Calculated properties

| Crystal | Case | Functional | Remark | Result |
|---|---|---|---|---|
| gaseous Zn(OH)(hfac) | name: (hexafluoroacetylacetonato)(hydroxo)zinc | binary-encounter-Bethe (BEB) theory on G0W0 levels//ωB97X-D3(BJ) | not checked against measurements | σ$_{ion}$ (total, electron impact, 100 eV) 21.9 Å²; σ$_{ion}$ (total, electron impact, 200 eV) 20.1 Å²; σ$_{ion}$ (total, electron impact, 500 eV) 13.5 Å²; σ$_{ion}$ (total, electron impact, 1000 eV) 8.67 Å² |
| beta-Ga$_{2}$O$_{3}$ | Na substituting for Ga, 6-coordinate Ga site, mean Ga–O bond length 2.00 Å, spin-only moments 1 μB (charge -1) and 0 μB (charge -2) | HSE06 hybrid DFT | the carrier changes its orbital on the way; the host also self-traps holes; from an extrapolated curve; such barriers missed their lab check, and real ones can be far lower | classical thermal barrier for hole capture from the 1D configuration-coordinate model, starting charge state -2 0.05 eV |